Calculated properties

V_O near the Al2O3/In0.5Ga0.5As(001) interface (As-terminated In0.5Ga0.5As), a-Al2O3, 1.8 Å from interface 1 = upper As-terminated In0.5Ga0.5As(001) surface in contact with Al2O3 by r2SCAN (remark: one site in one model; shallow levels aren't counted) → stable charge from the valence band maximum to the conduction band minimum of In0.5Ga0.5As 0.00 e